{"formula": "4H-silicon carbide", "sg": "No. 186", "case": "pair made of a P dopant on a Si site and the C vacancy, 4H polytype, charge +2, spin 1/2, on the quasi-cubic site of C and the quasi-cubic site of Si, about C3v symmetry, nucleus: Si with 4 C at 1.87 to 1.93 Å, 3.05 Å from the atom with the most spin, mean of 3 alike", "xc": "HSE06", "remark": "the isotropic part lacks core polarization", "²⁹Si isotropic hf coupling (Axx + Ayy + Azz)/3 [MHz]": -23.5, "A_dip(²⁹Si) (A∥ = A_iso + 2A_dip) [MHz]": -3.77}
{"formula": "HCHO* → HCO* + H* on N/Ti-terminated TiN(100)", "xc": "harmonic transition-state theory on optB88-vdW//rev-vdW-DF2", "remark": "the same calculation in rev-vdW-DF2 missed its lab check on barriers", "log10 k_fwd (s⁻¹) at 200 °C": 0.7, "log10 k_fwd (s⁻¹) at 300 °C": 2.8, "log10 k_fwd (s⁻¹) at 400 °C": 4.4, "log10 of the reverse rate constant in s⁻¹ at 300 °C, per site at unit coverages": 11.2, "log10 of the fraction of gas-phase collisions with the surface that lead to reaction at 300 °C": -2.5}
{"formula": "nitrogen substituting for oxygen in amorphous InGaZnO4 generated with a cooling rate of 270 K/ps", "case": "O site, original bond lengths 1.88 Å (Ga), 2.08 Å (In), 2.28 Å (Zn), 2.36 Å (In)", "xc": "HSE06 (relaxed in HSE06)", "remark": "a learned potential made the glass; not checked against measurements, and a related check on crystals missed; the RPA puts such levels lower in energy; one site in one model; includes a lasting rearrangement of the glass", "(1+/1-) level's depth below the conduction band minimum [eV]": 1.20}
{"formula": "(2×1)-reconstructed Si(100) carrying one H on every dimer atom", "case": "etch step (*Si)2(*SiH)SiH + HF(g) → (*Si)(*SiH)SiHF + *SiH (HF breaking the Si-Si back bond), 1.18 nm² surface cell", "xc": "rev-vdW-DF2//r2SCAN+rVV10", "remark": "not checked against measurements", "initial-state adsorption energy E_ads (negative values indicate binding) [eV]": -0.19, "product energy with respect to the separated reactants [eV]": -0.43}